| Compound | Space group | System | Method | Remark | Result |
|---|---|---|---|---|---|
| cyclo[CH<sub>2</sub>CHCHCHCHCH]* on Rh(211) | - | - | rev-vdW-DF2 | - | net charge of the adsorbed species by Bader analysis -0.13 e; ΔΦ (after minus before adsorption) at one adsorbate per 1.07 nm² -0.74 eV; highest harmonic vibrational frequency of the adsorbate 3073 cm^-1 |
| non-crystalline SiO<sub>2</sub> carrying 4.1 Si-CH<sub>3</sub> terminations per nm² of surface | - | Al atom (in C4H10Al; bonded to 2 C, and to O of the surface) of reacted AlEt3 (split into C4H10Al (on O) and C2H5 (on Si)), coverage 0.69 × 10¹⁴ cm⁻² | HSE06 ΔSCF on r²SCAN+rVV10 geometries | its lab check passed, but had no case like this; one small patch, and a learned potential made the glass; its calibration, in a metal, may not carry over; other products may be lower | Al 2p3/2 core-level binding energy (CLBE, from the surface's pre-adsorption vacuum level, aligned to one measured peak) 79.13 eV |
| gas-phase dissociative ionization e⁻ + SiCl3(dmp) → SiCl2(dmp)⁺ + Cl + 2 e⁻ | - | dmp: 3-dimethylaminopropyl | r²SCAN-D4//ωB97X-D3(BJ) | not checked against measurements | thermochemical threshold E<sub>th</sub>(0 K) 9.09 eV |
| single-atom O adsorbate on the S face of unsupported Janus 2H MoSSe monolayer | - | - | hybrid DFT (HSE06) | not checked against measurements | binding energy of the free neutral atom to the sheet (positive if bound) 3.06 eV |
| Mo:Hf<sub>0.5</sub>Zr<sub>0.5</sub>O<sub>2</sub>, monoclinic P21/c, with Mo on 12.5% and compensating vacancies on 6.25% of the cation sites | - | cell and ions relaxed to zero stress, single Zr<sub>14</sub>Hf<sub>12</sub>Mo<sub>4</sub>O<sub>64</sub> SQS cell | hybrid DFT (HSE06) | not checked against measurements | one third of the trace of the optical dielectric tensor 4.47 |
| bare anatase TiO2(101) | - | ordered monolayer of the amine C12H27N (R-NH2 → RNH2*, R = dodecyl), 2.58 molecules per nm², 1 per cell | optB88-vdW on rev-vdW-DF2 geometries | this kind of calculation missed its lab check; such changes were mostly too negative | work function shift ΔΦ on coating (vacuum-level step, excluding band bending) -1.84 eV |
| alpha-aluminum(III) oxide | - | N<sub>O</sub>–N<sub>O</sub> center, charge +1, spin 1/2, about C1 symmetry, nucleus: N with 1 N at 1.42 Å and 3 Al at 1.93 to 2.05 Å, part of the defect and with the most spin | r²SCAN on HSE06 geometries | in a test radical the isotropic part was over 25% off the all-electron value | isotropic ¹⁴N hfcc 35.7 MHz; ¹⁴N anisotropic hyperfine constant b (A∥ = a + 2b) 29.3 MHz |
| Co(0001) (clean surface) | - | reaction Ru(tmm)(CO)3 → C7H5O3Ru* + H* (by C-H scission; Ru(tmm)(CO)3 = tricarbonyl(trimethylenemethane)ruthenium), at a gas pressure of 10 Pa, in a 0.84 nm² simulation cell | transition-state theory on r²SCAN+rVV10 | this method missed its lab check on sticking probabilities; the adsorbed molecule has a nearly broken bond; with estimated vibrations | Arrhenius activation energy referenced to the adsorbed state at 250 °C 0.50 eV; log10 of the frequency factor for reaction of the adsorbed molecule in s⁻¹ at 250 °C 13.3; lg(k/s⁻¹) for the reaction starting from the adsorbed state, 250 °C 8.4 |
| the gas-phase dissociative ionization e⁻ + Sc(NCO)3 → Sc(NCO)2 + NCO⁺ + 2 e⁻ | - | - | r²SCAN-D4//ωB97X-D3(BJ) | not checked against measurements | thermochemical threshold E<sub>th</sub>(0 K) 16.93 eV |
| aqueous Si-Ge scission with F⁻ as the etching species (Si(GeH<sub>3</sub>)F<sub>2</sub>-GeH<sub>3</sub> cluster for SiGe) | - | associative pathway, 3 additional explicit waters, etchant concentration 1 mol/L | ωB97M-V/C-PCM//B3LYP-D4 | this method missed its lab check; the change with temperature is unreliable; ωB97M-V's barriers for Ge and SiGe are far above those from measured etch rates | lg(k/s⁻¹) per bond from Eyring theory at 80 °C and c(etchant) = 1 mol/L 5.5 |
| H-covered Si(001)-2×1, strained by +1.5% in its plane | - | reaction GeH4(g) + H* → GeH3* + H2(g) (exchange with a surface group; the molecule's Ge atom gives one of its own H atoms to the leaving group, and takes the surface's) at a surface Si atom, 2.44 nm² cell | transition-state theory on r²SCAN+rVV10 | not checked against measurements; a lower path may exist | lg(r/s⁻¹) per free surface site, gas → TS, 1 Torr, 400 °C -9.5; lg(r/s⁻¹) per free surface site, gas → TS, 1 Torr, 600 °C -6.1; lg(r/s⁻¹) per free surface site, gas → TS, 1 Torr, 800 °C -3.9; lg(r/s⁻¹) per free surface site, gas → TS, 1 Torr, 1000 °C -2.4 |
| a-In-Zn-O (In:Zn = 1:2) containing an O_i defect | - | at a site where it rests at charge 0 as a peroxide ion, with O bonded to Zn at 1.97 Å, In at 2.09 Å, and O bonded to Zn at 2.06 Å, Zn at 2.12 Å, Zn at 2.18 Å, Fermi level at the conduction band minimum, against ½O2 | HISS | a learned potential made the glass; not checked against measurements, and a related check on crystals missed; a single hole may be bound too weakly; one site in one model; a lower form of another sort isn't counted | defect formation energy E^f[X^q] for q = -1 0.14 eV |
| InGaZnO4 | P2/m | Ag on Ga's site, with its cations ordered, net spin 1 μB at charge +1 and 0 μB at charge 0 | HISS | this method missed its lab check | (0/+) thermodynamic transition level above the valence band edge 0.79 eV; (0/+) thermodynamic transition level below the conduction band edge 3.26 eV |
| removal of one hydrogen atom from an isolated ZnH(CF<sub>3</sub>) molecule to leave Zn(CF<sub>3</sub>) | - | - | r²SCAN-D4//ωB97X-D3(BJ) | not checked against measurements | bond cleavage energy at 0 K 3.25 eV |
| amorphous 3:1:1 indium-gallium-zinc oxide | - | O atom (bonded to 2 In, 1 Ga and 1 Zn; 3.42 Å from the defect) at an O vacancy holding one H (charge +1; as H on metal; the missing O was bonded to 1 In and 3 Zn; nearest metals In at 2.0 Å, Zn at 2.1 Å, Zn at 2.2 Å, Zn at 2.7 Å and Zn at 3.2 Å) | HSE06 on r²SCAN geometries | such values missed their lab check; a learned potential made the glass | oxygen-17 quadrupolar coupling C_Q 2.82 MHz |
| wurtzite ZnO | P63mc | interstitial Fe | DD-RSH-CAM | a lower state may be missing; less sure for a partly filled d or f shell; the host's gap may be too wide; this method missed its lab check | (2+/3+) thermodynamic transition level above the valence band edge 2.26 eV; (2+/3+) thermodynamic transition level below the conduction band edge 1.68 eV |